Computed values

non-crystalline SiO₂ carrying 4.1 OH per nm² of surface, surface O atom (bonded to H and Si, and to Si of the adsorbate; donating an H bond to O; 0.1 Å below the adsorbate-free surface's top heavy atom) beside intact adsorbed SiCl2, at a coverage of 0.69/nm² | r2SCAN ΔSCF on r2SCAN+rVV10 geometries (remark: its lab check passed, but had no case like this; one small patch, and a learned potential made the glass; the surface is metastable, as it has a lower form; at best metastable, as a reacted form is lower) | O 1s core-level binding energy (CLBE, from the surface's pre-adsorption vacuum level, aligned to one measured peak): 539.13 eV | O 1s chemical shift referenced to the substrate's own O 1s line: 0.93 eV | initial-state O 1s chemical shift referenced to the substrate signal: 1.09 eV | final-state term of ΔE_B(O 1s) relative to the substrate peak: -0.16 eV
monoclinic indium gallium zinc oxide in No. 10, Sb_Ga defect, ordered-cation model, ground-state structure for each q | HSE06 (remark: not checked against measurements) | change in defect formation energy at -1.5% volumetric strain under hydrostatic deformation, charge state 0: 206 meV | change in defect formation energy at +1.5% volumetric strain under hydrostatic deformation, charge state 0: -210 meV | strain-induced shift in formation energy under -2% in-plane biaxial strain on (001), charge state q = 0: 159 meV | strain-induced shift in formation energy under +2% in-plane biaxial strain on (001), charge state q = 0: -151 meV | formation energy change ΔE_form of the defect in charge state 0 (uniaxial stress ∥ [100], -1% strain): -38 meV | formation energy change ΔE_form of the defect in charge state 0 (uniaxial stress ∥ [100], +1% strain): 38 meV
m-hafnium dioxide, Rh_Hf defect, charge -3, atom: Hf with 7 O at 2.06 to 2.31 Å and 1 Rh at 2.70 Å, 2.7 Å from the defect | r2SCAN ΔSCF (remark: such values missed their lab check, which had only other elements; the frozen core may make Hf's shifts 10 to 20% too large) | Hf 4f core-level shift relative to the perfect crystal: -1.03 eV | initial-state contribution to the Hf 4f core-level shift relative to the perfect crystal: -0.75 eV | final-state relaxation contribution to the Hf 4f BE shift from the perfect-lattice value: -0.28 eV